crystal & space group & theory & minimum effective mass of holes over directions in the layer plane at the HSE06 level [m0] & in-plane hole effective mass anisotropy m*$_{max}$/m*$_{min}$ (HSE06) \\
\hline
BiGeC$_{2}$NH$_{8}$S$_{4}$ & P2$_{1}$ & HSE06 & 1.31 & 1.3 \\